Simulation summary

orthorhombic Sr<sub>2</sub>SnS<sub>4</sub> (Ama2, No. 40) was studied in r²SCAN+rVV10, where its incompressibility equals 38 GPa.

Within r²SCAN+U, triclinic Zn<sub>15</sub>NiW<sub>8</sub>O<sub>32</sub> (P1, No. 1) is found to have an incompressibility of 90 GPa.

PbTi2O5 (Pmmn) was studied in r2SCAN meta-GGA, where its incompressibility equals 55 GPa.

Within r2SCAN meta-GGA, Ti3Ta3N (Fd-3m) is found to have an incompressibility of 171 GPa.

Within r2SCAN meta-GGA, wurtzite-derived Zn<sub>3</sub>MoN<sub>4</sub> is found to have an incompressibility of 160 GPa.

Within r2SCAN meta-GGA, monoclinic Mg<sub>5</sub>Ta<sub>3</sub>N<sub>8</sub> (C2/m, No. 12) is found to have an incompressibility of 212 GPa.

orthorhombic ZrTiIr (Imma, No. 74) was studied in r2SCAN meta-GGA, where its incompressibility equals 185 GPa.

orthorhombic LaMg<sub>4</sub>In<sub>2</sub> (Pnnm, No. 58) was studied in r2SCAN meta-GGA, where its incompressibility equals 48 GPa.

Within r2SCAN meta-GGA, DyIr2Si2 (P4/nmm, No. 129) is found to have an incompressibility of 196 GPa.

Ca3Pd2 (R-3) was studied in r²SCAN+rVV10, where its incompressibility equals 43 GPa.

orthorhombic NbSi (Pnma, No. 62) was studied in r²SCAN+rVV10, where its incompressibility equals 201 GPa.

tetragonal Ti<sub>2</sub>Co<sub>5</sub>GaB<sub>2</sub> (P4/mbm, No. 127) was studied in r2SCAN meta-GGA, where its incompressibility equals 228 GPa.